Calculated properties

MoSi3C4 in Cm
functional: MACE-MPA-0 (machine-learned potential)
ΔEf: 0.06 eV per atom